## SnGe₂SiO₈ (P1̄)
MACE-MPA-0+D3(BJ) (machine-learned potential) results
bulk elastic modulus: 226 GPa

## Cd₈Te₃SSe₄ (R3m)
Stillinger-Weber (force field) results
bulk elastic modulus: 49 GPa

## Ag₂Ti₃TeP₆O₂₄ (R3)
MACE-MPA-0 (machine-learned potential) results
bulk elastic modulus: 81 GPa

## ordered Hf₂Al₀.₂₅Ga₀.₇₅ (P422)
SevenNet-l3i5 (machine-learned potential) results
bulk elastic modulus: 121 GPa

## Nb₃W (Fm3̄m)
PBE results
bulk elastic modulus: 201 GPa

## HfSnS4 (Imma)
PET-OMAD-S (machine-learned potential) results
bulk elastic modulus: 43 GPa

## HfZr₂N₃ (P3̄m1)
PBEsol results
bulk elastic modulus: 276 GPa

## Cd₁₂S₉TeSe₂ (P31m)
PET-OMat-S (machine-learned potential) results
bulk elastic modulus: 49 GPa

## InW₃ (Fm3̄m)
PBE results
bulk elastic modulus: 232 GPa

## Ti2CO (R-3m)
PBEsol results
bulk elastic modulus: 243 GPa

## RbSb₂S₄ (P1̄)
PET-MAD-S 1.6+D3(BJ) (machine-learned potential) results
remark: doubtful: it relaxed to a cell whose proportions differ from the given one's by over 8%
bulk elastic modulus: 19 GPa

## Bi₂Sb₂Se₃STe₂ (Pm)
PET-MAD-S 1.6+D3(BJ) (machine-learned potential) results
bulk elastic modulus: 35 GPa

## RbCdF₃ (Pm3̄m)
RPBE results
bulk elastic modulus: 47 GPa
expt.: bulk modulus = 61.4 GPa (adiabatic)

## InAlO₃ (R32)
MACE-MPA-0 (machine-learned potential) results
bulk elastic modulus: 186 GPa

## Na₂Li₂TaNb₃O₁₂ (R3)
MACE-MPA-0 (machine-learned potential) results
bulk elastic modulus: 89 GPa

## TiAsCl (P3m1)
PET-MAD-S 1.6+D3(BJ) (machine-learned potential) results
bulk elastic modulus: 40 GPa

## ordered Mg₀.₇₅Cd₀.₂₅Cu₂ (P4̄m2)
MACE-MPA-0 (machine-learned potential) results
bulk elastic modulus: 88 GPa

## ordered Al₀.₇₅In₀.₂₅As (P4̄3m)
PBEsol results
bulk elastic modulus: 68 GPa

## Sn₃SiGe₂ (Imm2)
GFN1-xTB (tight binding) results
bulk elastic modulus: 65 GPa

## Sn₂CGe (R3m)
LDA results
bulk elastic modulus: 78 GPa

## AlIn₃AsSb₃ (Amm2)
PBEsol results
bulk elastic modulus: 47 GPa

## TaNbWP3 (Amm2)
SevenNet-0 (machine-learned potential) results
bulk elastic modulus: 198 GPa

## Be2Al3GaO8 (Pm)
MACE-MPA-0 (machine-learned potential) results
bulk elastic modulus: 152 GPa

## Li4Mg (C2/m)
SevenNet-0 (machine-learned potential) results
bulk elastic modulus: 18 GPa

## ordered Si₀.₃₇₅Ge₀.₆₂₅ (P4̄3m)
Tersoff (force field) results
bulk elastic modulus: 84 GPa

## ordered PbSe₀.₂Te₀.₈ (C2/m)
PBE results
bulk elastic modulus: 40 GPa

## SnPtS₂Se₂ (Pm)
PET-MAD-S 1.6+D3(BJ) (machine-learned potential) results
bulk elastic modulus: 43 GPa

## Mg₂CdZn₃Se₆ (P31m)
LDA results
bulk elastic modulus: 60 GPa

## Ta3Nb (Fm-3m)
r2SCAN results
bulk elastic modulus: 195 GPa

## Cs₂MnH₃F₃ (Fmm2)
PET-OMat-S+D3(BJ) (machine-learned potential) results
bulk elastic modulus: 15 GPa

## ordered Sn₀.₇₅Si₀.₂₅ (P4̄m2)
WC results
bulk elastic modulus: 49 GPa

## ordered PbSe₀.₇₅S₀.₂₅ (Pm3̄m)
PBE results
bulk elastic modulus: 48 GPa